DFT results

formula	symmetry	functional	result
rhombohedral In2KCsI8	R-3, No. 148	r²SCAN+rVV10	unsigned quadrupole coupling constant (QCC) of K 0.118 MHz; highest K NQR frequency 0.059 MHz; principal EFG component Vzz at the In site -1.27 ×10²¹ V/m²; quadrupole asymmetry parameter for indium 0.00; unsigned quadrupole coupling constant (QCC) of In 23.6 MHz; highest In NQR frequency 3.94 MHz
tetragonal Pt7TaSr2P3	I-4m2, No. 119	r²SCAN	unsigned quadrupole coupling constant (QCC) of Ta 63.7 MHz; highest Ta NQR frequency 13.7 MHz
tetragonal InCaSr2O	P4/mmm, No. 123	r²SCAN+rVV10	unsigned quadrupole coupling constant (QCC) of Ca 6.57 MHz; highest Ca NQR frequency 1.41 MHz; principal EFG component Vzz at the In site 13.4 ×10²¹ V/m²; quadrupole asymmetry parameter for indium 0.00; unsigned quadrupole coupling constant (QCC) of In 250 MHz; highest In NQR frequency 41.7 MHz
hexagonal Sr5As3H	P63/mcm, No. 193	r²SCAN+rVV10	unsigned quadrupole coupling constant (QCC) of H 0.0032 MHz; highest H NQR frequency 0.0024 MHz
orthorhombic TiMnSr2O5	Ima2, No. 46	r²SCAN+U	unsigned quadrupole coupling constant (QCC) of Mn 38.7 MHz; highest Mn NQR frequency 11.5 MHz; principal EFG component Vzz at the Ti site -0.93 ×10²¹ V/m²; quadrupole asymmetry parameter for titanium 0.46; unsigned quadrupole coupling constant (QCC) of Ti 5.56 MHz; highest Ti NQR frequency 1.17 MHz
Cu6MgOF11	P1	r²SCAN+U	unsigned quadrupole coupling constant (QCC) of O 3.39 MHz; highest O NQR frequency 0.953 MHz
hexagonal NbLaB4	P6/mmm, No. 191	r²SCAN	unsigned quadrupole coupling constant (QCC) of Nb 16.0 MHz; highest Nb NQR frequency 2.66 MHz; principal EFG component Vzz at the B site 0.24 ×10²¹ V/m²; quadrupole asymmetry parameter for boron 0.00; unsigned quadrupole coupling constant (QCC) of B 0.238 MHz; highest B NQR frequency 0.119 MHz
monoclinic Cs2UO2Cl4 (cesium uranyl chloride)	C2/m, No. 12	r²SCAN+rVV10	unsigned quadrupole coupling constant (QCC) of Cl 11.3 MHz; highest Cl NQR frequency 6.23 MHz
tetragonal Ru2ScGe	P4/mmm, No. 123	r²SCAN	unsigned quadrupole coupling constant (QCC) of Ru 46.3 MHz; highest Ru NQR frequency 12.4 MHz; principal EFG component Vzz at the Ge site 6.63 ×10²¹ V/m²; quadrupole asymmetry parameter for germanium 0.00; unsigned quadrupole coupling constant (QCC) of Ge 31.4 MHz; highest Ge NQR frequency 5.24 MHz
triclinic BaMn2P4O14	P-1, No. 2	r²SCAN+U	unsigned quadrupole coupling constant (QCC) of Mn 44.6 MHz; highest Mn NQR frequency 13.3 MHz
orthorhombic ThCuLiS3	Cmcm, No. 63	r²SCAN	unsigned quadrupole coupling constant (QCC) of Cu 2.64 MHz; highest Cu NQR frequency 1.37 MHz; principal EFG component Vzz at the Th site 19.6 ×10²¹ V/m²; quadrupole asymmetry parameter for thorium 0.59; unsigned quadrupole coupling constant (QCC) of Th 1477 MHz; highest Th NQR frequency 418 MHz
tetragonal GaIr4Ca2Si3	P-4m2, No. 115	r²SCAN	unsigned quadrupole coupling constant (QCC) of Ga 7.78 MHz; highest Ga NQR frequency 3.89 MHz
triclinic InBrCl2	P-1, No. 2	r²SCAN+rVV10	unsigned quadrupole coupling constant (QCC) of Br 219 MHz; highest Br NQR frequency 111 MHz
CaLaMnNbO6	Pc	r²SCAN+U	unsigned quadrupole coupling constant (QCC) of La 58.7 MHz; highest La NQR frequency 12.5 MHz; principal EFG component Vzz at the Mn site -0.58 ×10²¹ V/m²; quadrupole asymmetry parameter for manganese 0.88; unsigned quadrupole coupling constant (QCC) of Mn 4.61 MHz; highest Mn NQR frequency 1.24 MHz
tetragonal In5NiSr	P4/mmm, No. 123	r²SCAN	unsigned quadrupole coupling constant (QCC) of Ni 4.16 MHz; highest Ni NQR frequency 2.08 MHz
orthorhombic NiCoMo2	Pmmm, No. 47	r²SCAN	unsigned quadrupole coupling constant (QCC) of Co 3.35 MHz; highest Co NQR frequency 0.716 MHz; principal EFG component Vzz at the Ni site 0.62 ×10²¹ V/m²; quadrupole asymmetry parameter for nickel 0.63; unsigned quadrupole coupling constant (QCC) of Ni 2.44 MHz; highest Ni NQR frequency 1.30 MHz